Simulation summary

P42/nmc tetragonal ZrO2, In on 6.25% of cation sites, compensating O vacancies on 1.56% of O sites, coherent with the (111) plane of the polar phase at 0% biaxial strain, in its own most stable orientation, one SQS supercell (Zr30In2O63) | r2SCAN+rVV10 | mean Born dynamical charge of In 3.64 e | mean Born dynamical charge of Zr 5.41 e | mean Born dynamical charge of O -2.69 e
HfO2:In (Pca2₁, 6.25% cation-site substitution, 1.56% of O sites vacant for charge balance), film orientation (001), 0% biaxial strain, Hf30In2O63 simulation cell, one quasi-random structure | r2SCAN+rVV10 | mean Born dynamical charge of In 3.61 e | mean Born dynamical charge of Hf 5.17 e | mean Born dynamical charge of O -2.58 e
tetragonal (P42/nmc) ZrO2 with In on 3.12% of the cation sites and Nb on 3.12% of the cation sites, stress-free, one quasi-random Zr30InNbO64 cell | r2SCAN+rVV10 | mean Born dynamical charge of In 3.66 e | mean Born dynamical charge of Zr 5.45 e | mean Born dynamical charge of Nb 6.13 e | mean Born dynamical charge of O -2.71 e
polar orthorhombic (Pca21) ZrO2 with In on 12.5% of the cation sites and Nb on 12.5% of the cation sites, stress-free, one quasi-random Zr24In4Nb4O64 cell | r2SCAN+rVV10 | mean Born dynamical charge of In 3.71 e | mean Born dynamical charge of Zr 5.40 e | mean Born dynamical charge of Nb 6.27 e | mean Born dynamical charge of O -2.65 e
monoclinic Hf0.5Zr0.5O2 (P21/c) alloyed with In and Nb at 12.5% and 12.5% of the metal sites, respectively, relaxed lattice parameters and positions (zero stress), one Hf12Zr12In4Nb4O64 SQS, no configurational averaging | r2SCAN+rVV10 | mean Born dynamical charge of In 3.65 e | mean Born dynamical charge of Hf 5.24 e | mean Born dynamical charge of Zr 5.30 e | mean Born dynamical charge of Nb 6.21 e | mean Born dynamical charge of O -2.59 e